DFT results

compound & system & method & remark & mean tilt angle θ of the tails relative to the surface normal [degrees] \\
\hline
pristine (10$\bar{1}$0) face of AlN & ordered monolayer of the carboxylic acid C12H25NO2 (R-COOH → RCOO* + H*, R = 11-aminoundecyl, H* on a surface anion), grafting density 2.59 molecules/nm², 2 per simulation cell & rev-vdW-DF2 & this kind of calculation missed its lab check; such tilts were far too large & 62.5 \\
4H-SiC(0001), with one OH on each top Si atom & ordered monolayer of the silanetriol C11H26O4Si (O-H* + R-Si(OH)3 → O-Si(OH)2R* + H2O, R = 11-hydroxyundecyl), 3.49 molecules per nm², 2 per cell & rev-vdW-DF2 & this kind of calculation missed its lab check; on the hexagonally stacked one of this polytype's two terraces; such tilts were far too large; the silanes aren't cross-linked & 50 \\
pristine (110) face of RuO$_{2}$ & ordered monolayer of the amine C12H27N (R-NH2 → RNH2*, R = dodecyl), grafting density 5.1 molecules/nm², 2 per simulation cell & rev-vdW-DF2 & this kind of calculation missed its lab check; r2SCAN+rVV10's magnetism here may be an artefact; such tilts were far too large; not every molecule is bonded to the surface; without spin, though the layer may be magnetic & 24.5 \\
bare Ti(0001) substrate & ordered monolayer of the carboxylic acid C13H26O2 (R-COOH → RCOO* + ½ H2, R = dodecyl), grafting density 3.85 molecules/nm², 2 per simulation cell & rev-vdW-DF2 & this kind of calculation missed its lab check; r2SCAN+rVV10's magnetism here may be an artefact; such tilts were far too large; a carboxylate has bent over, and binds through its carbon too; without spin, though the layer may be magnetic & 46.5 \\
pristine (10$\bar{1}$0) face of GaN & ordered monolayer of the carboxylic acid C12H22O2 (R-COOH → RCOO* + H*, R = undec-10-enyl, H* on a surface anion), grafting density 4.06 molecules/nm², 2 per simulation cell & rev-vdW-DF2 & this kind of calculation missed its lab check; such tilts were far too large & 44 \\
bare Ta(110) substrate & ordered monolayer of the alkyne C10H18 (R-C≡CH → RCC* + ½ H2, R = octyl), grafting density 3.72 molecules/nm², 2 per simulation cell & rev-vdW-DF2 & this kind of calculation missed its lab check; such tilts were far too large & 49 \\
bare θ-TaN(0001), ending in Ta & ordered monolayer of the carboxylic acid C9H18O2 (R-COOH → RCOO* + ½ H2, R = octyl), 5.38 molecules per nm², 2 per cell & rev-vdW-DF2 & this kind of calculation missed its lab check; such tilts were far too large; a carboxylate has bent over, and binds through its carbon too & 28.5 \\
bare monoclinic ZrO2(-111) & ordered monolayer of the sulfonic acid C4H10O3S (R-SO3H → RSO3* + H*, R = butyl, H* on a surface anion), 4.51 molecules per nm², 2 per cell & rev-vdW-DF2 & this kind of calculation missed its lab check; such tilts were far too large & 19 \\
bare Ir(111) substrate & ordered monolayer of the phosphonic acid C10H6F17O3P (R-PO(OH)2 → RPO3H* + ½ H2, R = 1H,1H,2H,2H-perfluorodecyl), grafting density 3.14 molecules/nm², 2 per simulation cell & rev-vdW-DF2 & this kind of calculation missed its lab check; such tilts were far too large & 45 \\
uncoated hexagonal La$_{2}$O$_{3}$ (0001) & ordered monolayer of the alcohol C4H10O (R-OH → RO* + H*, R = butyl, H* on a surface anion), grafting density 4.99 molecules/nm², 2 per simulation cell & rev-vdW-DF2 & this kind of calculation missed its lab check; such tilts were far too large; includes a rearrangement of the surface & 12.5 \\
bare Al(111) & ordered monolayer of the thiol C6H6S (R-SH → RS* + ½ H2, R = phenyl), 4.84 molecules per nm², 2 per cell & rev-vdW-DF2 & this kind of calculation missed its lab check; such tilts were far too large & 28.5 \\
H-passivated Ge(111) surface with one H per top-layer Ge & ordered monolayer of the alkene C12H7F17 (Ge-H* + R-CH=CH2 → Ge-CH2CH2R*, R = 1H,1H,2H,2H-perfluorodecyl), grafting density 3.61 molecules/nm², 2 per simulation cell & rev-vdW-DF2 & this kind of calculation missed its lab check; such tilts were far too large & 32 \\
pristine (100) face of TiN & ordered monolayer of the alkyne C20H38 (R-C≡CH → RCC* + ½ H2, R = octadecyl), grafting density 3.2 molecules/nm², 2 per simulation cell & rev-vdW-DF2 & this kind of calculation missed its lab check; such tilts were far too large & 56.5 \\
bare Re(0001) & ordered monolayer of the amine C18H39N (R-NH2 → RNH2*, R = octadecyl), 4.36 molecules per nm², 2 per cell & rev-vdW-DF2 & this kind of calculation missed its lab check; such tilts were far too large & 40 \\
adsorbate-free rutile-type SnO$_{2}$(110) & ordered monolayer of the amine C8H19N (R-NH2 → RNH2*, R = octyl), grafting density 4.66 molecules/nm², 2 per simulation cell & rev-vdW-DF2 & this kind of calculation missed its lab check; sensitive to the slab's thickness; such tilts were far too large; not every molecule is bonded to the surface & 31.5 \\
pristine (110) face of NiAl & ordered monolayer of the thiol C12H10S (R-SH → RS* + ½ H2, R = biphenyl-4-yl), grafting density 3.46 molecules/nm², 2 per simulation cell & rev-vdW-DF2 & this kind of calculation missed its lab check; such tilts were far too large & 44.5 \\